DFT results

1. Cu₃Se₂/AlGaAs₂ (001) interface: r2SCAN interface energy 0.22 J m-2
2. P42/mnm CoF2(100) on P21/c Ca3WO6(010): r2SCAN+rVV10 with HSE06 band edges hole barrier from CoF₂ into Ca₃WO₆ 0.31 eV, electron barrier from Ca₃WO₆ into CoF₂ 0.65 eV
3. cubic Cu₂O (111)/orthorhombic RuAs₂ (010) stack: r2SCAN+rVV10 work of separation per unit area 1.71 J m-2, minimum interfacial distance 2.31 Å, interfacial dipole -0.28 eV
4. MoB/GaAs (110) interface: r2SCAN with HSE06 band edges (remark: this method failed its lab check) n-type Schottky barrier height 0.45 eV, p-type Schottky barrier height 0.78 eV